Calculated properties

r²SCAN predicts that a dilute Pt solute in BaIr2Al9 in P6/mmm (remark: it replaces Ir; with a chemical potential of -3.04 eV for the replaced atom) has an E_sol relative to the pure solute element of -2.83 eV.
r²SCAN predicts that a (010)-oriented orthorhombic PtNbB surface in Cmcm, No. 63 (top layer Pt, then Nb) has a vacuum work function of 5.21 eV.
r²SCAN gives O migration by the vacancy mechanism in TiO2 (rutile, charge +2) (remark: not checked against measurements) an Em (second-shortest jump, 2.78 Å) of 1.20 eV.
r²SCAN gives a (11-20)-oriented hexagonal SnRhEr surface in P-62m, No. 189 (top layer Er, then 3 Rh) a vacuum work function of 3.64 eV.
r2SCAN+rVV10 gives monoclinic NbCr2Se6 in C2/m, No. 12 a monolayer total magnetic moment of 5.39 μB per formula unit, a layer thickness d (between outermost atomic centres) of 3.23 Å, a bulk interlayer spacing of 6.17 Å and a d_min (interlayer, atom to atom) of 3.62 Å.
r²SCAN predicts that a (10-11)-oriented hexagonal Cr5Si3B surface in P6_3/mcm, No. 193 (top layer CrSi, then CrSi and CrSi) has a vacuum work function of 4.39 eV.
HSE06 gives Si on P's site in In4AsP3 in P-43m a trap level Et − Ev (0/-1) of 0.12 eV and a trap depth Ec − Et (0/-1) of 1.02 eV.
r2SCAN with HSE06 band edges gives Te_V in monoclinic V2Te2O9 in P2_1/c, No. 14 (crystallographic site 4e, x/a = -0.0, y/b = 0.25, z/c = 0.04) a trap level Et − Ev (0/-1) of 2.51 eV and a trap depth Ec − Et (0/-1) of 0.73 eV.
r2SCAN with HSE06 band edges gives Si_N in wurtzite-derived Mg2PN3 (8b (0.14 0.2 0.55), allowed μi giving the lowest defect E_form) a defect formation energy at mid-gap of 7.43 eV.
r2SCAN+rVV10 with HSE06 band edges predicts that Al on Zn's site in Zn2TeSe in P-4m2 has a trap level Et − Ev (+1/0) of 1.97 eV and a trap depth Ec − Et (+1/0) of 0.02 eV.
HSE06 gives the (La_Zr–Y_Zr) defect complex in monoclinic zirconium(IV) oxide (remark: the host may rearrange around La_Zr–Y_Zr(+2); the host may rearrange around La_Zr(+2); the host may rearrange around Y_Zr(+1)) a binding energy Eb for Fermi level at the host's own trapped hole's level (energy cost of separating the pair) of 0.89 eV.
HSE06 gives migration of the indium interstitial in rhombohedral lanthanum aluminium oxide (LaAlO3) in R-3c, No. 167 (rhombohedral, q=+1) (remark: r2SCAN's barrier changed by -0.31 eV from the smaller supercell to the larger, so it may not be converged in the cell's size) an energy barrier for migration within the (0 0 1) plane of 0.94 eV.
r2SCAN+rVV10 gives a (021)-oriented orthorhombic AgCsBr2 surface in Cmcm, No. 63 (top layer Cs, then Br) a change in distance of the outermost Cs atoms from the slab midplane on relaxation of -0.38 Å.
r²SCAN predicts that a dilute Mn solute in ScZrMo4 in F-43m (remark: it replaces Mo; with a chemical potential of 0.0 eV for the replaced atom) has an E_sol relative to the pure solute element of 0.15 eV.
DD-RSH-CAM predicts that Se vacancy in Mg2CdSe3 in Cc (site 4a at 0.37 0.09 0.12) has a trap level Et − Ev (+2/0) of 2.16 eV and a trap depth Ec − Et (+2/0) of 1.51 eV.
r²SCAN gives a (0001)-oriented rhombohedral Sn2Zr5C3 surface in R-3m, No. 166 (top layer Sn, then Zr and C and, on the other side, top layer Zr, then C) an average surface energy of 1.95 J/m2 and a directionally averaged mean tensile surface stress f of 1.8 N/m.
r²SCAN gives a (111)-oriented cubic Pd3YS4 surface in Pm-3n, No. 223 (top layer a half layer of Y, then Pd3S4) a change in distance of the outermost Y atoms from the slab midplane on relaxation of -0.53 Å.
r²SCAN predicts that the (11-20) surface of Ba7Pd(BO3)6 in R-3 (ending in half a plane of Ba2O2 over Ba) has a surface energy per unit area of 0.82 J/m2.
r²SCAN gives a random alloy of Al1.75As0.25O3 in R-3c a V/N of 9.0 Å³ per atom.
r²SCAN gives a (001)-oriented orthorhombic Zr2Te surface in Pnma, No. 62 (top layer Te, then Zr) a vacuum work function of 3.50 eV.
r2SCAN with HSE06 band edges gives V_P in alpha-cadmium diphosphide (Wyckoff site 4a, (x, y, z) = (0.01, 0.73, 0.15), atomic chemical potentials minimizing the defect formation energy) an energy of formation for net charge +2 with the electron chemical potential at the VBM of 1.54 eV, an energy of formation for net charge +1 with the electron chemical potential at the VBM of 1.06 eV, an energy of formation for net charge 0 with the electron chemical potential at the VBM of 1.98 eV, an energy of formation for net charge -1 with the electron chemical potential at the VBM of 3.06 eV, an energy of formation for net charge -2 with the electron chemical potential at the VBM of 4.97 eV and an energy of formation for net charge -3 with the electron chemical potential at the VBM of 7.02 eV.
r²SCAN predicts that a (001)-oriented tetragonal Cu2YSi2 surface in I4/mmm, No. 139 (top layer a half layer of Y, then Si) has a surface energy per unit area of 1.96 J/m2.
r2SCAN+U+rVV10 on a learned potential's paths gives chlorine vacancy migration in CdCl2-type nickelous chloride (ion charge: -1, path: the easiest) an E_mig of 1.17 eV.
r2SCAN with HSE06 band edges predicts that interstitial O in β-Sr2SiO4 in P21/c (remark: further charges may be stable) has an unpaired-spin count for q = +1 of 1, an unpaired-spin count for q = 0 of 0.00, an unpaired-spin count for q = -1 of 1 and an unpaired-spin count for q = -2 of 0.00.